Crystal & System & Method & Mean bond distance of the stretching bonds [Å] \\
\hline
Q³ α-cristobalite SiO2(101) surface (4.9 SiOH nm⁻²) & band of the O-H stretch of weakly hydrogen-bonded OH bonded to Si (the lower in wavenumber of 2 such; one mode per cell) at the reacting site before the step O-H* + GaMe3 → O-GaMe2* + CH4, simulation cell of 1.6 nm² & rev-vdW-DF2 & 0.981 \\